First-principles data

The band of the Si-O stretch of OH bonded to Si (the higher in wavenumber of 2 such; one mode per cell) at the reacting site after the step O-H* + O-Hf(OH)3* → (O)2Hf(OH)2* + H2O (earlier: HfCl4 binds at O-H and loses Cl as HCl, then H2O replaces the grafted group's Cl with OH, releasing HCl (three times)) on amorphous SiO2 with 4.1 OH per nm² (1.5 nm² cell) was studied in DFT (PBEsol) (remark: not checked against measurements; one small patch, and a learned potential made the glass; the product may have lower forms), where its infrared intensity (per cell, field normal to the surface) equals 41 km/mol. Within r²SCAN+rVV10, the band of the antisymmetric deformation of SiH3 bonded to Si (2 modes per cell) at the reacting site after the step SiH4(g) → SiH3* + H* (at two bonded surface atoms (bare Si and bare Si)) on otherwise H-passivated (110) surface of Si (1.3 nm² cell) (remark: not checked against measurements; the product may have lower forms) is found to have an infrared intensity (per cell, field normal to the surface) of 2.8 km/mol.